formula, symmetry, method, formation energy from the elements [eV/atom]
strontium lutetium platinum oxide (SrLu2PtO6), No. 4, DFT-PBE, -2.47
ordered In0.2Al0.8As, No. 4, DFT-r2SCAN, -0.57
KYSn, Pnma, DFT-PBE, -0.35
potassium strontium arsenide (KSrAs), No. 194, optB86b-vdW, -0.87
copper manganese oxide (CuMn2O3), No. 71, DFT-r2SCAN, -1.50
CsCO2N4, P-1, DFT-r2SCAN, -0.18
lithium osmium phosphide (LiOs2P2), No. 139, DFT-r2SCAN, -0.47
CaB2, P6/mmm, DFT-PBE, -0.14